compound	case	functional	remark	Ea(molecular desorption, 250 °C) in the Arrhenius rate law [eV]	log10 of the molecular desorption rate constant in s⁻¹ at 150 °C	log10 of the molecular desorption rate constant in s⁻¹ at 250 °C	log10 of the molecular desorption rate constant in s⁻¹ at 350 °C
a-SiO2 (4.1 OH/nm²)	ZrCl4 adsorbed on a full inhibitor layer of (dimethylamino)trimethylsilane (bound by SiMe3(NMe2) + H* → SiC3H9* + C2H7N; 2.8 per nm²), less one molecule per cell,, slab cell with a surface area of 1.45 nm²	transition-state theory on optB88-vdW//r2SCAN+rVV10	not checked against measurements; one patch of a glass that a learned potential made; the slab has a lower form; with estimated vibrations	1.01	5.4	7.7	9.2